Simulation summary

Calculations on CaCdSn [P-62m] (compare: structure) with BEEF-vdW yield a BEEF-vdW formation energy of -0.481 eV/atom, a BEEF-vdW ensemble standard deviation of the formation energy of 0.095 eV/atom, an uncertainty in the energy above the trial's reported lower-energy polymorph of 17 meV atom⁻¹ and a fraction of the ensemble placing it below the lower-energy structure in its trial report of 46 %. Calculations on LiCaPd [Pnma] (compare: mixture) with BEEF-vdW yield a BEEF-vdW formation energy of -0.535 eV/atom, a BEEF-vdW ensemble standard deviation of the formation energy of 0.165 eV/atom, an ensemble spread of the energy of decomposition into competing phases of 29 meV atom⁻¹ and a fraction of the ensemble in which it is lower in energy than the mixture of competing phases of 57 %. Calculations on Sr3Hg2 [P4/mbm] (compare: mixture) with BEEF-vdW yield a BEEF-vdW formation energy of -0.373 eV/atom, a BEEF-vdW ensemble standard deviation of the formation energy of 0.225 eV/atom, an ensemble spread of the energy of decomposition into competing phases of 12 meV atom⁻¹ and a fraction of the ensemble in which it is lower in energy than the mixture of competing phases of 75 %.